NbRh (P4/mmm), Ti substituting for Nb, 1 in 16 by r2SCAN+SOC => electronic density of states near the Fermi level (within about 0.4 eV) 0.843 states/eV per atom
Ti2TaIr (P4/mmm), (110) surface, 8.7 Å film by PET-OMAD-S (machine-learned potential) => surface energy σ 2.13 J/m2
Sn3InAg2Cu2Ni4 (#44) by DFT (r2SCAN) => calculated density 8.371 g/cm3, mean nearest-neighbour distance 2.536 Å, cell length a 5.489 Å, b-axis lattice constant 8.442 Å, lattice parameter c 8.977 Å, mean nearest-neighbour (NN) distance of indium for a coordination number of 6 2.685 Å
PBr5 (#57), (0 0 1) surface, 8.4 Å thin film by WC => ionization energy 5.65 eV
Mg2Ge3O8 (#186), neutral O-site vacancy (next to 3 Ge and 1 Mg), supercell of 26 atoms by hybrid DFT (HSE06) => theoretical largest eigenvalue gap in the neighborhood of the Fermi level 2.378 eV, theoretical electronic gap between occupied and empty levels 2.378 eV
Al3Hf2Sc (#74) by rev-vdW-DF2 (remark: doubtful: it includes the strain energy of another functional's geometry) => ΔHf -0.43 eV atom⁻¹
Al2Zr3Hf (#164) by hybrid DFT (HSE06) => average volume per atom 20.4 Å^3/atom
MgMo3S4 (P-1), Se substituting for S (site 3 of 4), 1 in 16 by PET-OMat-S (machine-learned potential) => substitutional energy 0.35 eV
AlScY2O6 (#148) by hybrid DFT (HSE06) => theoretical largest eigenvalue gap in the neighborhood of the Fermi level 6.059 eV, theoretical electronic gap between occupied and empty levels 6.059 eV
HfSHBr, In substitutional on Hf in a sheet, 1 of 9 replaced by TASK (remark: doubtful) => total magnetization of the cell 0.500 μ_B, maximum local spin moment 0.036 μ_B
Nb6C3N (#146), B substitutional on C (site 1 of 3), 1 of 12 replaced by DFT (PBEsol) => substitutional energy 0.50 eV
Cs3BP2 (#15) by PET-OMat-S (machine-learned potential) => ΔHf -0.43 eV atom⁻¹
AlSr (#194) by hybrid DFT (HSE06) => theoretical bandgap 0.00 eV
Cu2PdPt8 (#12) by PET-OMAD-S (machine-learned potential) => average volume per atom 14.3 Å^3/atom
Al2Ga3InN6 (#5), (1 0 0) surface, 14.4 Å thin film by hybrid DFT (HSE06) => conduction band minimum below the vacuum level 3.66 eV
AlPd4Sc5 (#123), (1 0 1) surface, 9.7 Å thin film by WC => work function Φ 3.27 eV
V4MnAl (P4/mmm) by PET-OMat-S (machine-learned potential) => ΔHf -0.14 eV atom⁻¹
Sc4SeS3 (#65) by DFT (r2SCAN) => cell length a 7.482 Å, b-axis lattice constant 10.55 Å, lattice parameter c 3.721 Å
tau4-Al3FeSi2 (#60), Os substitutional on Fe, 1 of 4 replaced by r2SCAN+rVV10 => substitutional energy -0.82 eV
FeNaCs2H6 (#164), (11-20) surface, 9.2 Å thin film by HSEsol => magnetic moment 0.10 Bohr magnetons per atom
Ir4Mn (#87), (1 1 0) surface, 8.5 Å thin film by DFT (PBEsol) (remark: not the ground state) => work function Φ 5.19 eV
RuCa6O8 (#225) by DFT (PBEsol) => electronic density of states near the Fermi level (within about 0.4 eV) 0.264 states/eV per atom, spin polarization near the Fermi level -95.58 %, maximum local spin moment 1.235 μ_B
AsSeCl (#12), neutral As antisite on the Se site, 36-atom simulation cell, with respect to the elemental phases by rVV10 => defect formation energy 1.05 eV
Ni2LiIO6 (#146), neutral Ni antisite on the I site, 40-atom simulation cell, with respect to the elemental phases by DFT (PBEsol) (remark: doubtful) => defect formation energy -0.89 eV
Zn4Mg5 (#139), (1 0 0) surface, 13.1 Å thin film by BEEF-vdW => work function Φ 3.79 eV
InPt2ScSr (#119), Cd substitutional on In, 1 of 5 replaced by r2SCAN+SOC => electronic density of states near the Fermi level (within about 0.4 eV) 0.581 states/eV per atom
Zn2Au5PdCa8 (#42) by DFT (r2SCAN) => average volume per atom 25.2 Å^3/atom
CdZn3O4 (Pmn21), Ag substituting for Cd, 1 in 4 by r2SCAN+D3(BJ)-ATM => substitutional energy 3.12 eV
ZnPbSe2 (#186), Bi substitutional on Pb, 1 of 8 replaced by r2SCAN+rVV10 (remark: doubtful) => substitutional energy 1.13 eV
Ir2La3 (#148), Y substitutional on La (14-fold site), 1 of 18 replaced by TM => electronic density of states near the Fermi level (within about 0.4 eV) 0.792 states/eV per atom
Cu2InAlO4 (Pmma) by DD-PBE0 => theoretical largest eigenvalue gap in the neighborhood of the Fermi level 2.703 eV, theoretical electronic gap between occupied and empty levels 2.703 eV
BiMgRb (#129), Se substitutional on Bi, 1 of 8 replaced by r2SCAN+rVV10 => theoretical largest eigenvalue gap in the neighborhood of the Fermi level 0.689 eV, theoretical electronic gap between occupied and empty levels 0.000 eV